Crystal, Space group, Functional, Formation energy per atom [eV/atom]
PdPS, P2/c, r²SCAN+rVV10, -0.49
Ga3MgBa, "I-4m2, #119", r²SCAN, -0.45
PbGe4Se5, "P3m1, #156", vdW-DF3-opt2, -0.28
InPbBSe4, "I-4, #82", r²SCAN+rVV10, -0.47
KNb2O5, I41/amd, PBEsol, -2.59
Ca2HfP2Br2, R-3m, r²SCAN+rVV10, -1.78
Ag2Ba3, "Cmmm, #65", r²SCAN, -0.20
BiLiTe2, "P3m1, #156", r²SCAN+rVV10, -0.58